Simulation summary

r²SCAN+rVV10 predicts that Fr$_3$Sb$_2$Cl$_9$ in P$\bar{3}$m1, No. 164 has a computed energy gap of 2.48 eV. DFT-r2SCAN predicts that Ru$_3$CuAl$_4$ in Pmmm, No. 47 has an elastic constant C$_{44}$ of 113 GPa, an elastic constant C$_{55}$ of 128 GPa and an elastic constant C$_{66}$ of 133 GPa. DFT-r2SCAN predicts that W$_2$FeRh$_9$ in P4/mmm, No. 123 has a D(E$_F$) with spin-orbit interaction of 0.56 per eV per atom and an E$_{coh}$ (SOC) of 5.81 eV/atom. r²SCAN+rVV10 gives Rb$_3$USb$_3$Se$_8$ in R$\bar{3}$m, No. 166 a computed energy gap of 0.78 eV. DFT-r2SCAN predicts that PtAs2 in Pnnm has a L* of 77, a redness (a*) of 1, a CIELAB b* (+ yellow, − blue) of -1 and a CIE 1976 a,b chroma of 1. DFT-r2SCAN gives BaSr2TiO5 in Immm an occupation n_5p per Ba atom of 5.9, a Ba 5p-band center vs. VBM (occupied states) of -10.99 eV, an occupation n_3d per Ti atom of 2.0, a Ti 3d-band center vs. VBM (occupied states) of -2.66 eV, an occupation n_2p per O atom of 5.2 and an O 2p-band center vs. VBM (occupied states) of -1.55 eV. DFT-r2SCAN gives CaYZn$_3$ in Cmcm, No. 63 a volume-specific absorption cross-section σ$_{abs}$/V of a small sphere in H₂O (400–700 nm) of 40 μm²/μm³ and a volume-specific absorption cross-section σ$_{abs}$/V of a small sphere in H₂O (700–1350 nm) of 5.2 μm²/μm³. r²SCAN+SOC predicts that ZrCoCuAl in F$\bar{4}$3m, No. 216 has a Zr orbital moment for magnetization along [1 $\bar{1}$ 1] of -0.004 μB, a Co orbital moment for magnetization along [1 $\bar{1}$ 1] of 0.051 μB, a Zr orbital moment for magnetization along [110] of 0.001 μB and a Co orbital moment for magnetization along [110] of 0.056 μB. DFT-r2SCAN gives MgVB$_3$ in Cmcm, No. 63 a V$_{zz}$ at the Mg nucleus of -0.44 ×10²¹ V/m², a magnesium electric field gradient (EFG) asymmetry parameter of 0.41, a Mg quadrupolar coupling magnitude of 2.11 MHz, a highest Mg NQR frequency of 0.615 MHz, a V$_{zz}$ at the V nucleus of 2.91 ×10²¹ V/m² and a vanadium electric field gradient (EFG) asymmetry parameter of 0.82. DFT-r2SCAN predicts that Pd$_5$Se$_8$ in F$\bar{4}$3m, No. 216 has an average net Bader charge per Pd atom of 0.28 e and an average net Bader charge per Se atom of -0.17 e. r²SCAN+SOC predicts that RbK3Br4 in Cmmm has a SOC-induced valence-band spin splitting of 0.00 meV, a k-linear spin-splitting coefficient of the valence band of 0.00 eV Å, a magnitude of the conduction-band spin splitting of 0.00 meV and a conduction-band spin-splitting coefficient α of 0.00 eV Å. DFT-r2SCAN predicts that Ca3LaRh in C2/m has an imaginary dielectric function ε$_2$ (interband only) at 3 eV of 6.4 and an imaginary dielectric function ε$_2$ (interband only) at 5 eV of 3.7. DFT-r2SCAN gives Co$_2$PtTe$_4$ in Fd$\bar{3}$m, No. 227 an occupation n_3d per Co atom of 8.0, a mean energy of the filled cobalt 3d states measured from the Fermi level of -1.64 eV, an occupation n_5d per Pt atom of 9.1, a mean energy of the filled platinum 5d states measured from the Fermi level of -3.20 eV, an occupation n_5s per Te atom of 1.8 and a mean energy of the filled tellurium 5s states measured from the Fermi level of -11.90 eV. r²SCAN+rVV10 predicts that RbReCl6 in C2/c has a V/N of 25.4 A^3/atom. DFT-r2SCAN predicts that NbNiCu in P6/mmm, No. 191 has a ΔE$_f$ of -0.08 eV/atom. DFT-HSE06 gives Rb$_3$Bi$_2$InS$_6$ in C2/m, No. 12 a computed energy gap of 2.40 eV. DFT-r2SCAN predicts that SrCdGa4O8 in Imm2 has a ΔE$_f$ of -2.12 eV/atom. r²SCAN+rVV10 shifted to the HSE06 gap predicts that KSbP2Se6 in P21 has a refractive index n (λ → ∞) of 2.73, an electronic contribution to the dielectric constant of 7.45, an optical constant n at 589 nm of 3.04, a birefringence in the long-wavelength limit of 0.191, a birefringence Δn at 589 nm of 0.224 and a lowest photon energy with direct absorption coefficient α$_{dir}$ ≥ 1 μm⁻¹ of 2.69 eV. DFT-r2SCAN predicts that double perovskite Sr$_2$InIrO$_6$ has an E$_{hull}$ of 4 meV/atom, a cohesive energy of the solid of 5.09 eV/atom, a crystal density of 7.31 g/cc and a ΔE$_f$ with SOC of -2.092 eV/atom. DFT-r2SCAN gives Sc5InAl4 in P4/mmm a volume-specific absorption cross-section σ$_{abs}$/V of a small sphere in H₂O (400–700 nm) of 15 μm²/μm³ and a volume-specific absorption cross-section σ$_{abs}$/V of a small sphere in H₂O (700–1350 nm) of 3.3 μm²/μm³. DFT-r2SCAN predicts that SrNpVO$_6$ in P312, No. 149 has a V/N of 14.5 A^3/atom. DFT-r2SCAN gives Ba$_2$SrIn in I$\bar{4}$, No. 82 a ΔE$_f$ of -0.29 eV/atom. DFT-r2SCAN predicts that Ni$_2$Cu$_2$Zn$_7$ in Imm2, No. 44 has a plasma frequency ω$_p$ of 6.22 eV, a Fermi-surface rms average of v$_F$ of 8.00 ×10⁵ m/s, a bulk resistivity × electron mean free path of 10.6 ×10⁻¹⁶ Ω m², a lowest Drude plasma frequency of 5.26 eV, a maximum plasma frequency of 6.77 eV and a resistivity–mean free path product along the best axis of 9.14 ×10⁻¹⁶ Ω m². DFT-r2SCAN gives Mg$_3$Ag$_4$Ga in R$\bar{3}$m, No. 166 an ε$_1$ at 633 nm of -7.4 and an imaginary permittivity ε″ at 633 nm of 22. DFT-r2SCAN gives Au$_6$Zn in R$\bar{3}$m, No. 166 an occupation n_5d per Au atom of 9.8, a mean energy of the filled gold 5d states measured from the Fermi level of -4.48 eV, an occupation n_3d per Zn atom of 10 and a mean energy of the filled zinc 3d states measured from the Fermi level of -7.76 eV. DFT-r2SCAN predicts that TiMoB$_2$ in Amm2, No. 38 has a modulus of rigidity (G) of 226 GPa, a modulus of elasticity in tension of 533 GPa, a negative ratio of transverse to axial strain of 0.18, a crystal density of 6.70 g/cc, a bulk modulus of 276 GPa and a universal anisotropy index A^U of 0.06. DFT-r2SCAN gives TlCuIO$_6$ in P312, No. 149 a computed energy gap of 0.00 eV. DFT-r2SCAN predicts that Y3PdCu2 in Cmmm has a V$_{zz}$ at the Pd nucleus of -1.75 ×10²¹ V/m², a palladium electric field gradient (EFG) asymmetry parameter of 0.99, a Pd quadrupolar coupling magnitude of 27.9 MHz, a highest Pd NQR frequency of 7.41 MHz, a V$_{zz}$ at the Cu nucleus of -0.53 ×10²¹ V/m² and a copper electric field gradient (EFG) asymmetry parameter of 0.51. DFT-r2SCAN gives NbFeRuIr in Pmmm a volume-specific absorption cross-section σ$_{abs}$/V of a small sphere in H₂O (400–700 nm) of 7.4 μm²/μm³ and a volume-specific absorption cross-section σ$_{abs}$/V of a small sphere in H₂O (700–1350 nm) of 3.8 μm²/μm³. r²SCAN+rVV10 gives tetragonal PdBi$_2$ an unscreened free-electron (Drude) plasma energy of 6.45 eV, a minimum unscreened ħω_p over polarizations of 5.65 eV, a lowest plasmon excitation energy of 13.82 eV, a localized surface plasmon resonance quality factor −ε$_1$/ε$_2$ at 633 nm of 0.19, a total solar absorptance of an opaque surface of 36 % and a daylight transmission at 10 nm thickness of 16 %. r²SCAN+rVV10 gives FeVTe2 in P21/c a computed min. direct gap of 0.06 eV and a computed band gap including spin-orbit coupling of 0.00 eV. DFT-r2SCAN predicts that Ti$_2$MnNiIr$_2$Ga$_2$ in P$\bar{4}$m2, No. 115 has an ε$_1$ at 633 nm of 11 and an imaginary permittivity ε″ at 633 nm of 24.